Calculated properties

rev-vdW-DF2 gives interstitial O in the Ru(0001) subsurface (least strongly bound atom of the O adlayer (10.5 nm⁻², 6 per cell), lowest-energy site at a depth of up to 2.15 Å, other adatoms remaining on the surface) a signed vertical distance of O above the clean slab's top atoms of -1.13 Å, an O–Ru NN distance of 1.91 Å, a d(O–O) to the nearest other atom of the adlayer of 3.29 Å and a Bader charge on O of -0.88 e.
HSE06 on r²SCAN geometries predicts that a Zn atom (bonded to 4 O; 3.17 Å from the defect) at an O vacancy (charge +2; the missing O was bonded to 4 In; nearest metals In at 2.0 Å, In at 2.5 Å, In at 2.9 Å, In at 3.0 Å and Zn at 3.2 Å) in amorphous indium zinc oxide with an atomic In:Zn ratio of 5:1 (remark: such values missed their lab check; a learned potential made the glass; includes a lasting rearrangement of the glass) has an electric quadrupole interaction constant C_Q(⁶⁷Zn) of 19.6 MHz.
HSE06-D3(BJ)//r²SCAN+rVV10 gives the etch step (*Si)2SiCl2 + Br(g) → (*Si)SiBrCl2 + *Si• (Br• breaking the Si-Si back bond; once the site has reacted with 1 Cl2) on Si(100)-(2×1), with one Cl on each dimer atom (1.18 nm² cell) (remark: not checked against measurements; includes the strain of a crowded layer; without the halogen atom's spin-orbit coupling) a ΔE$_{ads}$ before reaction (negative if bound) of -0.26 eV.
PBEsol (partly with r²SCAN force constants) + T-matrix and Boltzmann transport gives the F interstitial in C (carbon) (Fd$\bar{3}$m, No. 227) (q = -1, without phonon-carrier scattering) (remark: the same calculation in r2SCAN missed its lab check on dopants that give free carriers; may not be converged in the phonon mesh; from a small supercell, whose images affect the defect strongly; rough, as an atom is too loosely held to be harmonic) a number density of defects degrading the 300 K lattice thermal conductivity by 10% of 3e+18 cm^-3 and a number density of defects degrading the 300 K lattice thermal conductivity by 50% of 4.5e+19 cm^-3.
HSE06-D3(BJ)//r²SCAN+rVV10 predicts that the reaction Sn(C2H5)2* + 2 F* → Sn vacancy + SnF2(C2H5)2(g) at a top Sn atom (originally bonded to 5 O and 1 F) on rutile SnO$_2$(110) fluorinated to a coverage of 9.3 F atoms/nm² (1.29 nm² slab cell) (remark: not checked against measurements; a state may be metastable; sensitive to the slab's thickness) has an etch product desorption energy of 3.04 eV.
HISS + transition-state theory with a kT/h prefactor gives a regular As-As bond near the interface of Al2O3 on As-terminated GaAs(001) (1.5 Å into the GaAs from interface 2, the lower As-terminated (001) face of GaAs against Al2O3, total charge 0, reaction: among the atoms of As-As + H2, a step that breaks As-As, As-H, As-H, O-Al and Al-H and forms As-H, As-H and As-H) (remark: one path at one site in one model; a more direct path may be much lower; an end point may not be fully relaxed; more than one step, with one saddle converged; r2SCAN's zero-point terms may not suit the hybrids; not checked against measurements) a log10 of the zero-point-energy-corrected forward reaction frequency in Hz (s⁻¹) at 125 °C of -1.1, a log10 of the zero-point-energy-corrected forward reaction frequency in Hz (s⁻¹) at 400 °C of 4.9, a common logarithm of the zero-point-corrected back-reaction rate in s⁻¹ at 125 °C of -4.9 and a common logarithm of the zero-point-corrected back-reaction rate in s⁻¹ at 400 °C of 2.6.
PBEsol predicts that a 2-atom W cluster on bare monoclinic WO3(001) (unreacted with the surface) (remark: the same calculation in r2SCAN+rVV10 missed its lab check; an atom lies within the surface; may include a change of the surface itself; rests on an intact structure that is metastable against reacting with the surface) has an energy of the non-flat (heaped or upright) geometry referenced to the flat-lying geometry of 0.16 eV.
r²SCAN+rVV10 on rescaled r²SCAN geometries predicts that He trapped at a vacancy of Rh in RhSi (Pnma) (He next to 6 Si and 4 Rh) (remark: not checked against measurements) has an interstitial He–vacancy binding energy without zero-point correction (positive = attractive) of 2.24 eV and an E$_b$(He–vacancy) for interstitial He (positive = bound, incl. r²SCAN ZPE) of 2.27 eV.
r²SCAN+rVV10 predicts that the Ti interstitial in tellurobismuthite (bismuth telluride) (remark: the spin is unsure; a lower state may be missing) has a N$_{unpaired}$ (q = +4) of 0.0, a N$_{unpaired}$ (q = +3) of 1, a N$_{unpaired}$ (q = +2) of 2, a Ti local moment for q = +3 (PAW sphere) of 0.89 μ_B and a Ti local moment for q = +2 (PAW sphere) of 1.42 μ_B.
PBEsol ΔSCF on r²SCAN+rVV10 geometries gives a surface O atom (bonded to 3 Mo, and to In of the adsorbate; 0.1 Å above the adsorbate-free surface's top heavy atom; one of 2 alike) beside the adsorbed product of the step InMe3 → InMe2* + Me* on Mo(110) surface with a 1/2 ML (2×1) oxygen overlayer in threefold sites (areal coverage of 0.89 per square nanometer) (remark: its lab check passed, but had no case like this; the product may have lower forms) an O 1s core-level binding energy relative to E$_F$ (calibrated against one experimental peak) of 530.82 eV.
RPBE//rev-vdW-DF2 gives the reaction (Cp)* → cyclo[CCHCHCHCH]* + H* on Ir(111) precovered with 3.9 N per nm² (slab cell with a surface area of 1.03 nm²) (remark: not checked against measurements) an energy of reaction with all species adsorbed separately of 0.51 eV.
PBEsol on r²SCAN+rVV10 geometries predicts that a ferroelectric Pca2_1 ZrO$_2$(001) film sandwiched between Mo(110) electrodes under short-circuit conditions (8 cation planes thick, bcc Mo strained to fit the film, abrupt single-domain model, polarization counted from cubic fluorite, with 1/2 O added for each outermost cation at its top interface, at the top electrode) (remark: the same calculation in r2SCAN+rVV10 missed its lab check; includes any change in the interface's bonding) has a change in electron Schottky barrier height on polarization reversal (P away from minus toward the electrode) of -0.11 eV.
optB88-vdW//rev-vdW-DF2 predicts that the reaction HfHCpCl2* → HfHCl2* + (Cp)* on Hf/N-terminated HfN(100) (remark: the same calculation in rev-vdW-DF2 missed its lab check; DFT didn't follow the whole path) has an E$_{TS}$ − E$_{IS}$, with the adsorbed reactant as initial state of 1.39 eV.
HSE06 on r²SCAN geometries gives an O atom (bonded to 1 Ga and 2 Zn; 3.82 Å from the defect) at an O vacancy (charge +2; the missing O was bonded to 1 Ga and 3 Zn; nearest metals Zn at 2.3 Å, Zn at 2.4 Å, Zn at 2.7 Å, Ga at 3.0 Å and Ga at 3.5 Å) in amorphous Ga-Zn oxide (Ga:Zn = 1:2) (remark: such values missed their lab check; a learned potential made the glass) a ¹⁷O quadrupolar coupling constant C_Q of 5.63 MHz.
r²SCAN+rVV10//rev-vdW-DF2 gives the reaction TiCpCl3(g) + 1/2 Si2Cl6(g) + 7/2 H2(g) → TiSi(s) + CpH(g) + 6 HCl(g) (remark: this method missed its lab check, putting depositions too far uphill) a ΔE$_{elec}$ of reaction of 5.82 eV, a Δ$_r$G at 200 °C, p$_i$ = 1 bar for every gas of 4.37 eV, a Δ$_r$G at 300 °C, p$_i$ = 1 bar for every gas of 4.06 eV and a Δ$_r$G at 400 °C, p$_i$ = 1 bar for every gas of 3.77 eV.
r²SCAN with HSE06 band edges gives In-site Ru in ordered In$_{0.25}$Al$_{0.75}$As (P$\bar{4}$3m, No. 215) (atomically ordered alloy, growth limit most favourable to defect formation, ruthenium and indium chemical potentials of -0.6 and -0.41 eV, respectively, measured from the elements) (remark: not checked against measurements) a defect formation energy ΔH$_D$,q (q = +2, E$_F$ = E$_V$) of 2.12 eV, a defect formation energy ΔH$_D$,q (q = +1, E$_F$ = E$_V$) of 1.73 eV, a defect formation energy ΔH$_D$,q (q = 0, E$_F$ = E$_V$) of 2.66 eV, a defect formation energy ΔH$_D$,q (q = -1, E$_F$ = E$_V$) of 4.21 eV, a defect formation energy ΔH$_D$,q (q = -2, E$_F$ = E$_V$) of 6.10 eV and a defect formation energy E^f for a mid-gap Fermi level of 2.66 eV.
r²SCAN ΔSCF predicts that Al-site Ge next to N-site S in 2H-aluminum nitride (charge -2, atom: Al with 3 N at 1.85 to 1.88 Å and 1 S at 2.22 Å, 2.2 Å from the defect) (remark: such values missed their lab check, which had only other elements) has an Al 2p BE shift vs. pristine crystal of -0.55 eV, an initial-state contribution to the Al 2p core-level shift relative to the perfect crystal of -0.35 eV and a final-state contribution to the Al 2p core-level shift relative to the perfect crystal of -0.20 eV.
r²SCAN+rVV10 gives initially bare NbN(100), after adsorbing 10.3 H per nm² (0.78 nm² cell) (remark: a rebuilt layer, which a real surface needn't reach) a no. of broken back bonds (whole cell) of 4.
BEEF-vdW on rev-vdW-DF2 geometries gives an ordered monolayer of the phosphonic acid C11H25O4P (R-PO(OH)2 → RPO3H* + H*, R = 11-hydroxyundecyl, H* on a surface anion) on bare rutile TiO$_2$(110) (3.49 molecules/nm², 2 per cell) (remark: this kind of calculation missed its lab check; sensitive to the slab's thickness; such changes were mostly too negative; protons moved, so the layer isn't quite the equation's product) a ΔΦ (vacuum level shift, no band bending) of -1.56 eV.
transition-state theory on r²SCAN+rVV10 predicts that the reaction Si-H + H2S → Si-SH + H2 of one molecule with one Si-H bond in hydrogenated amorphous silicon carbide (SiC:H) with 42% H (modelled as Si40C44H60) (at one 1.49 Å bond picked for a low transition state, with the attacked Si bonded to 1 H and 3 C, and the leaving H to 1 Si) (remark: not checked against measurements; the glass is a bond-switching model; no tunnelling or back reaction) has a log₁₀ A (pre-exponential factor A in s⁻¹, with zero-point correction, 25 °C) of 13.5, a log10(k/s⁻¹) at 400 °C, with the molecule already next to the bond of 1.8, a log10 of the reaction rate per bond in s⁻¹ at 400 °C, in equilibrium with the gas at 1 bar of -5.8, a log₁₀ A (pre-exponential factor A in s⁻¹, with zero-point correction, 400 °C) of 12.9, a log10(k/s⁻¹) at 900 °C, with the molecule already next to the bond of 6.3 and a log10 of the reaction rate per bond in s⁻¹ at 900 °C, in equilibrium with the gas at 1 bar of -0.8.
binary-encounter-Bethe (BEB) theory on G0W0 levels//ωB97X-D3(BJ) gives gaseous Pt(CO)3(NH3) (name: amminetricarbonylplatinum) (remark: not checked against measurements) a total cross section for ionization by electron impact at 70 eV of 19.7 Å², a total cross section for ionization by electron impact at 100 eV of 19.7 Å², a total cross section for ionization by electron impact at 200 eV of 16.3 Å², a total cross section for ionization by electron impact at 500 eV of 9.94 Å² and a total cross section for ionization by electron impact at 1000 eV of 6.12 Å².
r²SCAN+rVV10 gives the reaction O-H* + TiCl4 → O-TiCl3* + HCl (first ligand exchange) on hydroxylated m-HfO$_2$($\bar{1}$11) surface with 2.3 nm⁻² terminal OH, 2.3 nm⁻² bridging OH and 2.3 nm⁻² H$_2$O (A$_{cell}$ = 1.31 nm²) (remark: this method missed its lab check on barriers; a lower path may exist; other bonds change too) an E$_{act}$ (adsorbed reactants → TS) of 0.95 eV, an energy of the activated complex with the isolated reactants taken as zero of -1.25 eV, a reverse barrier from an intermediate of 0.99 eV and an overall barrier E$_b$ (biggest climb from any state to a downstream state, up to and including desorption) of 0.95 eV.
RPBE gives ZnO (zinc oxide) (P6$_3$mc, No. 186) (wurtzite, uniaxial strain perpendicular to the (10$\bar{1}$0) plane, in-plane lattice parameters fixed) a true axial stress σ$_t$ under 1.2% tensile strain of 2.04 GPa, a true axial stress σ$_t$ under 3% tensile strain of 5.11 GPa, a true axial stress σ$_t$ under 6% tensile strain of 9.81 GPa, a true axial stress σ$_t$ under 9% tensile strain of 13.9 GPa, a true axial stress σ$_t$ under 12% tensile strain of 17.0 GPa and a true axial stress σ$_t$ under 13.5% tensile strain of 17.8 GPa.
PBEsol predicts that As on N's site next to a vacancy of N in θ-TaN (P-6m2) (in the lowest form on its migration path) (remark: a doubtful electronic state; not checked against measurements) has a local magnetic moment on the solute atom of 0.0 μ_B and a change in total magnetic moment due to the defect of 0.0 μ_B.
r²SCAN ΔSCF on HSE06 geometries predicts that an O atom (bonded to 1 H at 1.00 Å, 1 Al at 1.91 Å and 2 Zn at 2.02 Å; bonded to the added H; 0.5 Å into the amorphous InGaZn4O7 from the interface) at W on Zn's site with added H (charge +5; 1.9 Å into the amorphous InGaZn4O7 from the interface) in a stack of amorphous InGaZn$_4$O$_7$ with an amorphous Al$_2$O$_3$ overlayer (remark: atoms' shifts narrowly missed their lab check; one small model of the interface; includes a wider rearrangement of the stack; an unsure alignment) has an O 1s core-level shift (CLS) referenced to the same atom in the defect-free cell of 1.81 eV.
HSE06 on r²SCAN geometries predicts that InAlP2 (P-4m2) with C on 6.25% of the P sites (1.4×10²¹ cm⁻³) (ordered alloy, periodic array of neutral dopants, at the undoped r2SCAN lattice, no spin-orbit coupling) (remark: not checked against measurements) has a Fermi velocity relative to that of the undoped band, corrected for supercell zone folding of 0.98, a Bloch character of the unfolded band at the Fermi energy of 97 %, a carbon admixture in the band at the Fermi energy of 4.4 % and a band weight on replaced host atom (undoped, at FS) of 4.8 %.
r²SCAN predicts that an O atom (bonded to 2 In and 1 Zn; 3.38 Å from the defect) at an O vacancy holding one H (charge -1; as H on metal; the missing O was bonded to 1 In, 1 Ga and 1 Zn; nearest metals Zn at 1.7 Å, In at 1.9 Å, Ga at 2.3 Å, Ga at 2.6 Å and Ga at 3.1 Å) in InGaZnO$_4$ in the amorphous state (remark: such values missed their lab check; a learned potential made the glass; it may ionize in a larger cell; metals trap two of the electrons, and in HSE06 such forms are almost never as stable as charge +1) has a ¹⁷O quadrupolar coupling constant C_Q of 5.23 MHz and an EFG asymmetry parameter η of 0.47.
ωB97M-V/SMD//B3LYP-D4 gives OH⁻-mediated Mo–O bond scission in the MoO$_3$ model cluster MoO$_2$(OH)-OMoO$_2$OH in water (hydrolysis reaction, 6 additional explicit waters, etchant concentration 1 mol/L) (remark: this method missed its lab check; the metal has fewer neighbors than in many solids, so may react far more easily than its film; the metal may hold too few waters; ωB97M-V's barriers on metals are below measured ones; forms with a further bridge, which can be much lower, were left out) an activation free energy at 25 °C (largest rise from the reactants or any earlier minimum) of 41.3 kJ mol⁻¹ and a log10(k$_{Eyring}$/s⁻¹) per bond at 25 °C with 1 mol/L etchant of 5.6.
dielectric-dependent range-separated hybrid r²SCAN predicts that fluorine occupying one sulfur site in a single layer of 2H-WS$_2$ in vacuum with both in-plane lattice constants expanded by 4% has an equilibrium charge state at midgap of 0.00 e, a q$_{max}$ (stable charge states) of 1 e and a lowest thermodynamically stable charge state of 0.00 e.
HSE06 predicts that a Si atom (bonded to 3 O at 1.61 to 1.65 Å and 1 S at 2.13 Å; bonded to the added S; 0.2 Å into the amorphous SiO2 from the interface) at an O vacancy with added S (charge 0; 0.7 Å into the amorphous InGaZnO4 from the interface) in a stack of amorphous InGaZnO$_4$ with an amorphous SiO$_2$ overlayer (remark: one small model of the interface) has a silicon partial atomic charge (IAO scheme, ground state) of 1.56 e.
transition-state theory on RPBE with PBEsol's prefactor predicts that one Ag adatom at the A step of Pd(111), the step with a square microfacet (remark: the same calculation in r2SCAN+rVV10 missed its lab check on barriers; the slab's magnetism may be an artefact; only a scale, as the barrier is under 3 kT) has an adatom jump rate per path on the terrace at 25 °C of 9e+10 s⁻¹, an adatom jump rate per path on the terrace at 100 °C of 1.6e+11 s⁻¹, an adatom jump rate per path on the terrace at 250 °C of 3e+11 s⁻¹ and an adatom jump rate per path on the terrace at 400 °C of 4.2e+11 s⁻¹.
RPBE ΔSCF on r²SCAN+rVV10 geometries gives a P atom (bonded to 3 H, and to 2 Co of the surface) of intact adsorbed PH3 on bare Co(0001) (coverage 1.19 per nm²) (remark: not checked against measurements; at best metastable, as a reacted form is lower) an E$_B$(P 2p3/2) + Φ(adsorbate-free surface) − E$_B$(P 2p3/2 of P bonded to 3 H in gas-phase PH$_3$) of -1.95 eV.